Simulation summary

| crystal | symmetry | case | method | remark | result |
|---|---|---|---|---|---|
| wurtzite GaN | - | Mn substituting for Ga paired with Sn substituting for Ga, charge +1, spin 2, about C1 symmetry, nucleus: N with 2 Ga at 1.94 to 1.95 Å, 1 Sn at 2.02 Å and 1 Mn at 2.06 Å, 2.06 Å from the atom with the most spin | DD-PBE0 on HSE06 geometries | - | isotropic hyperfine parameter A_iso of ¹⁴N 5.30 MHz; axial part b of the ¹⁴N hyperfine interaction (A∥ = a_iso + 2b) 0.81 MHz; ¹⁴N nuclear quadrupole coupling constant -1.57 MHz; local spin population from Voronoi analysis 0.085 electrons |
| h-BN | P63/mmc | B on N's site next to Mg on B's site, at the measured lattice, charge 0, spin 1/2, about C1 symmetry, nucleus: N with 3 B at 1.45 to 1.47 Å, 2.52 Å from the atom with the most spin | PBEsol on HSE06 geometries | - | isotropic hyperfine parameter A_iso of ¹⁴N -0.28 MHz; axial part b of the ¹⁴N hyperfine interaction (A∥ = a_iso + 2b) 1.11 MHz; local spin population from Voronoi analysis 0.020 electrons |
| wurtzite AlN | P63mc | C on N's site next to Li on Al's site, charge 0, spin 1/2, about Cs symmetry, nucleus: N with 1 C at 1.55 Å and 3 Al at 1.87 to 2.04 Å, 1.55 Å from the atom with the most spin | r2SCAN on HSE06 geometries | this charge is never the stable one; in a test radical the isotropic part was over 25% off the all-electron value | isotropic hyperfine parameter A_iso of ¹⁴N 5.92 MHz; axial part b of the ¹⁴N hyperfine interaction (A∥ = a_iso + 2b) 4.71 MHz |
| beta-Si3N4 | P63/m, #176 | Hg substituting for Si, charge -3, spin 1/2, about Cs symmetry, nucleus: N with 3 Si at 1.74 to 1.79 Å, 2.61 Å from the atom with the most spin | r2SCAN on HSE06 geometries | this charge is never the stable one; in a test radical the isotropic part was over 25% off the all-electron value | isotropic hyperfine parameter A_iso of ¹⁴N 11.2 MHz; axial part b of the ¹⁴N hyperfine interaction (A∥ = a_iso + 2b) 4.74 MHz |